Task: estimate the r2SCAN result for Se_Si in chalcopyrite zinc silicon diphosphide (1/8 substitution).
Answer: substitution energy 3.19 eV

Task: estimate the HSE06 result for neutral Vac_Al in UAl₃ (uranium trialuminide) [Pm3̄m, cubic] (32-atom host supercell).
Answer: density of states within about 0.4 eV of the Fermi level 0.404 states/eV per atom, net spin moment of the cell 0.000 μB and largest spin moment on one atom 2.340 μB

Q: What does optB88-vdW give for neutral Ca_Rh in Ca₂RhIn₃ [R3̄m, rhombohedral] (vs. pure elements, 24 atoms/cell) (remark: doubtful: it includes the strain energy of another functional's geometry)?
A: The formation energy is 0.64 eV.

Q: What does PBEsol+DMFT give for CsVI₃ [P6₃/mmc, hexagonal] (remark: not the ground state)?
A: The largest lasting moment of a d shell in the paramagnet is 3.005 μB and the largest instantaneous moment of a d shell is 3.091 μB.